DFT results

r2SCAN gives an O atom (bonded to 2 In and 1 Ga; 3.04 Å from the defect) at an O vacancy holding one H (charge -1; as H on metal; the missing O was bonded to 2 In and 2 Ga; nearest metals In at 1.9 Å, Ga at 1.9 Å, Ga at 2.1 Å, In at 2.6 Å and Ga at 3.5 Å) in amorphous In-Ga-O with In:Ga = 2:1 (remark: not checked against measurements; a learned potential made the glass; metals trap two of the electrons, and in HSE06 such forms are almost never as stable as charge +1; without the cell's charged background, about 0.2 eV higher per unit of positive charge; with the core hole its sign may differ) an initial-state oxygen 1s core-electron binding energy minus its mean value in the film without defects of -0.37 eV and an initial-state ΔBE(O 1s) vs. the same atom without the defect of -0.12 eV. r2SCAN+rVV10//rev-vdW-DF2 predicts that the reaction Ni(dmap)2* → Ni(CH3N(CH3)CH2C(CH3)O)(dmap)* + H* on Ni/Si-terminated NiSi(111) precovered with 3.9 I per nm² (1.54 nm² cell, dmap: 1-dimethylamino-2-propoxide) (remark: the same calculation in rev-vdW-DF2 missed its lab check on clean surfaces' barriers; the saddle has no imaginary mode on a rigid slab) has a forward activation barrier from the adsorbed reactant of 2.24 eV. LAK on r2SCAN geometries predicts that an O atom (bonded to 1 In and 2 Ga; 2.82 Å from the defect) at interstitial H (charge -1; as a hydroxyl; nearest metals Ga at 2.4 Å, Zn at 2.6 Å, In at 2.8 Å, Ga at 3.0 Å and Ga at 3.1 Å) in amorphous In-Ga-Zn oxide (In:Ga:Zn = 2:3:1) (remark: such values missed their lab check; a learned potential made the glass; metals trap two of the electrons, and in HSE06 such forms are almost never as stable as charge +1; includes a lasting rearrangement of the glass) has a ¹⁷O quadrupole coupling C_Q (eQV_zz/h) of 3.36 MHz. rev-vdW-DF2 predicts that the reaction CO* → C* + O* on Al-terminated RuAl(100) precovered with 11.2 CO per nm² (1.07 nm² of surface per periodic cell) (remark: this method missed its lab check on clean surfaces' barriers; the surface itself rearranges) has a forward activation barrier from the adsorbed reactant of 2.01 eV and a saddle-point energy with respect to the gaseous reactant of 1.94 eV. harmonic transition-state theory on optB88-vdW//rev-vdW-DF2 gives the reaction Ru(PhEt)(chd)* → Ru(PhEt)* + chd* on Ru(0001) precovered with 0.6 PhEt per nm² (1.59 nm² cell, PhEt: ethylbenzene, chd: 1,3-cyclohexadiene) (remark: the same calculation in rev-vdW-DF2 missed its lab check on clean surfaces' barriers; the barrier may be too high, as the path starts above the reactants' lowest state; may be too fast, as any rise to the separated fragments isn't counted; further bonds break past the saddle) a lg(k_fwd/s⁻¹) at 200 °C of -25.1, a lg(k_fwd/s⁻¹) at 300 °C of -18.2, a lg(k_fwd/s⁻¹) at 400 °C of -13.3 and a log₁₀ of the reaction probability per gas-surface collision at 300 °C, without blocking by the layer of -21.7. HSE06 gives Re_In in zincblende indium(III) phosphide in No. 216 (M_tot = 1 μ_B at q = +1, M_tot = 0 μ_B at q = 0) (remark: such values missed their lab check) an emission linewidth at 0 K for electron capture by the +1 charge state of 0.12 eV and an emission FWHM at 0 K for hole capture in charge state 0 of 0.12 eV. r2SCAN with HSE06 band edges gives Er_Ta in anosovite-type tantalum(V) nitride (substitutional on Wyckoff letter c (multiplicity 4), nitrogen coordination number 6, mean neighbour distance 2.08 Å) (remark: a lower state may be missing; a charge may not be stable; a further charge may be stable) a lowest thermodynamically stable charge state of -2 e. r2SCAN gives an O atom (bonded to 3 In and 1 Zn at 2.04 to 2.27 Å) in a-InGaZnO (In:Ga:Zn = 4:1:1) (defect-free, melt-quenched sample 7) (remark: such values missed their lab check; a learned potential made the glass) a ¹⁷O quadrupole coupling C_Q (eQV_zz/h) of 1.96 MHz and a quadrupole asymmetry parameter η of 0.11. r2SCAN gives a Ga atom (bonded to 4 O at 1.80 to 1.85 Å) in amorphous In-Ga oxide (In:Ga = 1:5) (defect-free, quenched sample 4) (remark: such values missed their lab check; a learned potential made the glass) a ⁷¹Ga quadrupole coupling constant (C_Q) of 5.2 MHz and a quadrupole asymmetry parameter η of 0.76. ωB97M-V/C-PCM//B3LYP-D4 predicts that the aqueous reaction of the HF2⁻ ion with B(OH)2-OSi(OH)3 (a model cluster for borosilicate glass) that breaks the B–O bond (6 additional explicit water molecules, 1 M etchant, associative mechanism) (remark: this method missed its lab check; in ωB97M-V/SMD it lies below a neighboring minimum, so is no barrier from that side) has a Gibbs free energy of the second transition state (H transfer) relative to the separated reactants at 25 °C of 9.0 kJ mol⁻¹. HISS predicts that near-interface Si dangling bond (back-bonds: 2 Si, 1 O) + H, Al2O3/SiO2/Si(001) (depth 0.6 Å in the Si, upper (001) face against SiO2, interface 1) (remark: one site in one model; a lower structure may be missing; the same calculation in HSE06 missed its lab check) has an energy of the passivation reaction with respect to free H2 molecules, for a Fermi level at the center of the Si bandgap (negative values exothermic) of -1.44 eV. r2SCAN on HSE06 geometries gives Sc_Ti in anatase titania in No. 141 (charge 0, spin 1/2, about C2v symmetry, nucleus: O with 2 Ti at 2.09 Å and 1 Sc at 2.24 Å, with the most spin) (remark: a lower, rearranged state exists; in a test radical the isotropic part was over 25% off the all-electron value) an a_iso(¹⁷O) of -96.6 MHz and an electron–nuclear dipolar coupling constant T for ¹⁷O (A∥ = A_iso + 2T) of -121 MHz.